| crystal | system | functional | remark | result |
|---|---|---|---|---|
| gaseous SiEtCl2⁺ | singlet, cation of: dichloro(ethyl)silicon | ωB97X-D3(BJ) | - | center-to-ligand Si-C separation 1.823 Å; center-to-ligand Si-Cl separation 1.958 Å; smallest C–Si–Cl bond angle 121 deg; ∠(C–Si–Cl)_max 122 deg; Cl–Si–Cl interatomic angle 117 deg |
| SiMe3F adsorbed on β-Si3N4(0001) with 6.0 NH2 and 6.0 NH per nm² | coverage 0.67 per nm², intact | HSE06-D3//r²SCAN+rVV10 | not checked against measurements | ΔE_ads (negative means binding) -0.48 eV |
| CH₃CHCHC(CH₃)O adspecies on the Si termination of CoSi₂(111) | - | optB88-vdW//rev-vdW-DF2 | the same calculation in rev-vdW-DF2 missed its lab check | binding energy to the surface (negative if bound) -1.60 eV; formation energy relative to CH₄(g), H₂O(g) and H₂(g) 3.70 eV |
| InGaZnO₄ quenched into the amorphous state at 3 K ps⁻¹ | O atom (bonded to 1 In, 1 Ga and 1 Zn at 1.87 to 2.04 Å), defect-free, quenched sample 2 | LAK on r²SCAN geometries | such values missed their lab check; a learned potential made the glass | ¹⁷O C_Q 5.30 MHz |